r²SCAN+SOC run on TiTaNb2C4 in P4mm (remark: doubtful: it includes the strain energy of another functional's geometry) finished: ΔH_f = -0.82 eV atom⁻¹
PBE run on BiSbI6, atomically thin sheet finished: ΔH_f = -0.58 eV atom⁻¹
PBE run on corundum-type In2O3 in R-3c finished: ΔH_f = -1.55 eV atom⁻¹ [observed: formation enthalpy -925.92 kJ/mol (α, 298 K)]
r2SCAN run on SnCSi4 in Cm, no. 8 finished: ΔH_f = 0.46 eV atom⁻¹
PET-OMAD-S (machine-learned potential) run on ordered Ga0.5Al0.5N in P3m1, no. 156 finished: ΔH_f = -1.05 eV atom⁻¹
MACE-MPA-0 (machine-learned potential) run on KNaBaSnO4 in P-1 finished: ΔH_f = -1.89 eV atom⁻¹
PBEsol run on chalcopyrite lithium indium telluride in I-42d, no. 122 (remark: doubtful: it includes the strain energy of another functional's geometry) finished: ΔH_f = -0.54 eV atom⁻¹
PET-OMAD-S (machine-learned potential) run on RuCuAl4 in I422, no. 97 finished: ΔH_f = -0.33 eV atom⁻¹
PET-OMAD-S (machine-learned potential) run on Sc2Ta2GaAs in F222, no. 22 finished: ΔH_f = -0.57 eV atom⁻¹
LDA run on MgSiTe3 in R3m, no. 160 (remark: doubtful: it includes the strain energy of another functional's geometry) finished: ΔH_f = -0.19 eV atom⁻¹
LDA run on PdIr3Si8 in Cmmm, no. 65 finished: ΔH_f = -0.52 eV atom⁻¹
LDA run on Sb2Se3 in Pnma, sheet, 1 layer (remark: doubtful: it includes the strain energy of another functional's geometry) finished: ΔH_f = -0.12 eV atom⁻¹
rev-vdW-DF2 run on ordered MoTe1.5S0.5 in Cm, no. 8, atomically thin sheet, 1 layer finished: ΔH_f = -0.35 eV atom⁻¹
SCAN run on Sn3Si3Ge2 in P1 (remark: doubtful: it includes the strain energy of another functional's geometry) finished: ΔH_f = 0.30 eV atom⁻¹
PBE run on La2ScFeO6 in P-6m2, no. 187 (remark: not the ground state) finished: ΔH_f = -2.86 eV atom⁻¹
LDA run on MgGeSi2O6 in R3, sheet, 1 layer finished: ΔH_f = -2.59 eV atom⁻¹
PBEsol run on HfTaNbC3 in I4mm, no. 107 finished: ΔH_f = -0.78 eV atom⁻¹
PBE run on Sn3CSi12 in I-4m2, no. 119 (remark: doubtful: it includes the strain energy of another functional's geometry) finished: ΔH_f = 0.30 eV atom⁻¹
PBEsol run on SnPt2S2Se4, atomically thin sheet finished: ΔH_f = -0.41 eV atom⁻¹
PBE run on ordered In0.5Ga0.5ScO3 in R3, no. 146 finished: ΔH_f = -2.58 eV atom⁻¹
PBE run on PtSTe in P3m1, no. 156, atomically thin sheet, 1 layer (remark: doubtful: it includes the strain energy of another functional's geometry) finished: ΔH_f = -0.25 eV atom⁻¹
PET-OMat-S (machine-learned potential) run on TiNiSi2 in Pmmn, no. 59 finished: ΔH_f = -0.49 eV atom⁻¹
r2SCAN run on WCr2P3 in P-6m2, no. 187 finished: ΔH_f = -0.40 eV atom⁻¹
PBE+D3(BJ) run on SnSSe in Cm finished: ΔH_f = -0.46 eV atom⁻¹
MACE-MPA-0 (machine-learned potential) run on MnPtSe4, atomically thin sheet finished: ΔH_f = -0.39 eV atom⁻¹
r2SCAN run on YSc2Al3N6 in P2/m finished: ΔH_f = -1.53 eV atom⁻¹
PBE run on Rb2K2SeS4 in Cmm2, no. 35 finished: ΔH_f = -0.67 eV atom⁻¹
PBEsol run on Ni2CuSn in Ama2, no. 40 finished: ΔH_f = -0.16 eV atom⁻¹
LDA run on NbWS2Se2 in Cm, no. 8 (remark: doubtful: it includes the strain energy of another functional's geometry) finished: ΔH_f = -0.95 eV atom⁻¹
PBEsol run on CdIn in P4/nmm, no. 129 finished: ΔH_f = 0.02 eV atom⁻¹
r²SCAN+D4 run on Th2Ga in I4/mcm, no. 140 finished: ΔH_f = -0.42 eV atom⁻¹
PBEsol run on Au3In in I4/mmm, no. 139 finished: ΔH_f = -0.13 eV atom⁻¹